Computed values

- calcium rhodium silicide (CaRhSi2) in No. 63: PBEsol density ρ 4.64 g/cm3, total DOS at the Fermi energy 0.44 per eV per atom
- antifluorite Be2B: r²SCAN density ρ 2.01 g/cm3, signed distance to the hull of all other phases (positive above) 106 meV atom⁻¹, cohesive energy Ec 4.54 eV atom⁻¹, total DOS at the Fermi energy 0.24 per eV per atom [experimental value: density = 1.89 g/cm³ (theoretical density)]
- Cs2ZnBr4 in Pnma: r2SCAN+rVV10 density ρ 4.19 g/cm3, signed distance to the hull of all other phases (positive above) -18 meV atom⁻¹, cohesive energy Ec 2.98 eV atom⁻¹
- cesium cadmium titanium selenide (Cs2CdTiSe4) in No. 70: r²SCAN density ρ 4.20 g/cm3, signed distance to the hull of all other phases (positive above) -18 meV atom⁻¹, cohesive energy Ec 3.49 eV atom⁻¹
- antifluorite Rb2Te in Fm-3m: r2SCAN+rVV10 density ρ 3.26 g/cm3, signed distance to the hull of all other phases (positive above) 8 meV atom⁻¹, cohesive energy Ec 2.58 eV atom⁻¹ [experimental value: Rb2Te (phase not stated): density = 3.62 g/cm³ (pycnometric)]
- zirconium bromide (ZrBr2) in No. 194: rev-vdW-DF2 density ρ 5.61 g/cm3, signed distance to the hull of all other phases (positive above) -77 meV atom⁻¹ [experimental value: ZrBr2 (phase not stated): density = 5 g/cm³]
- lithium nickel antimonide (Li2NiSb) in No. 216: r²SCAN density ρ 5.67 g/cm3, signed distance to the hull of all other phases (positive above) 63 meV atom⁻¹, cohesive energy Ec 3.06 eV atom⁻¹, total DOS at the Fermi energy 0.39 per eV per atom
- La2FePdO6 in C2/m: r²SCAN density ρ 7.07 g/cm3, signed distance to the hull of all other phases (positive above) 42 meV atom⁻¹, cohesive energy Ec 5.82 eV atom⁻¹
- Cs2SbBr4 in I4/mmm: r2SCAN+rVV10 density ρ 3.98 g/cm3, signed distance to the hull of all other phases (positive above) 145 meV atom⁻¹, cohesive energy Ec 2.81 eV atom⁻¹, total DOS at the Fermi energy 0.13 per eV per atom
- ZrTc2Sn in Fm-3m: PBE density ρ 9.66 g/cm3, signed distance to the hull of all other phases (positive above) 109 meV atom⁻¹, cohesive energy Ec 5.98 eV atom⁻¹, total DOS at the Fermi energy 1.43 per eV per atom
- potassium magnesium tin sulfide (K2MgSnS4) in No. 10: r²SCAN density ρ 3.12 g/cm3, signed distance to the hull of all other phases (positive above) 35 meV atom⁻¹, cohesive energy Ec 3.52 eV atom⁻¹
- RbPbF3 in R3c: r²SCAN density ρ 5.66 g/cm3, signed distance to the hull of all other phases (positive above) 15 meV atom⁻¹, cohesive energy Ec 3.93 eV atom⁻¹
- bismuth platinum sulfide (BiPtS) in No. 74: r²SCAN density ρ 10.89 g/cm3, signed distance to the hull of all other phases (positive above) 27 meV atom⁻¹, cohesive energy Ec 4.03 eV atom⁻¹, total DOS at the Fermi energy 0.29 per eV per atom
- KScSeS in No. 160: r2SCAN+rVV10 density ρ 3.35 g/cm3, signed distance to the hull of all other phases (positive above) 6 meV atom⁻¹, cohesive energy Ec 4.70 eV atom⁻¹
- bismuth gallium bromide (BiGaBr4) in No. 12: r2SCAN+D4 density ρ 4.96 g/cm3, signed distance to the hull of all other phases (positive above) 44 meV atom⁻¹
- CsCl4 in I41/amd: r2SCAN+rVV10 density ρ 2.92 g/cm3, cohesive energy Ec 2.07 eV atom⁻¹, total DOS at the Fermi energy 0.343 per eV per atom
- rhombohedral double perovskite La2NiMnO6: r2SCAN+U density ρ 6.95 g/cm3, signed distance to the hull of all other phases (positive above) -48 meV atom⁻¹
- bismuth chloride (BiCl3) in No. 63: optB86b-vdW density ρ 5.19 g/cm3 [experimental value: BiCl3 (Pna21): density = 4.75 g/cm³ (printed as specific gravity)]
- SrCd(TeO3)2 in P1: r²SCAN density ρ 5.72 g/cm3, signed distance to the hull of all other phases (positive above) 77 meV atom⁻¹, cohesive energy Ec 4.05 eV atom⁻¹
- BiSbI2 in No. 12: r2SCAN+rVV10 density ρ 6.09 g/cm3, signed distance to the hull of all other phases (positive above) 30 meV atom⁻¹, cohesive energy Ec 2.35 eV atom⁻¹
- α-Fe2O3 in No. 167: r²SCAN density ρ 5.32 g/cm3, signed distance to the hull of all other phases (positive above) -80 meV atom⁻¹, cohesive energy Ec 5.26 eV atom⁻¹ [experimental value: density = 5.26 g/cm³ (hematite, from specific gravity), cohesive energy = 4.97 eV per atom (rhombohedral, atomization enthalpy at 298 K, thermochemical cycle)]
- RbIBrCl in No. 8: r2SCAN+rVV10 density ρ 3.75 g/cm3, signed distance to the hull of all other phases (positive above) 44 meV atom⁻¹, cohesive energy Ec 2.44 eV atom⁻¹
- chalcopyrite ZnSnP2 in I-42d: r²SCAN density ρ 4.52 g/cm3, signed distance to the hull of all other phases (positive above) -26 meV atom⁻¹, cohesive energy Ec 3.15 eV atom⁻¹ [experimental value: density = 4.527 g/cm³ (chalcopyrite, X-ray)]
- Rb2TlI2Br in No. 164: r²SCAN density ρ 5.02 g/cm3, signed distance to the hull of all other phases (positive above) 39 meV atom⁻¹, cohesive energy Ec 2.69 eV atom⁻¹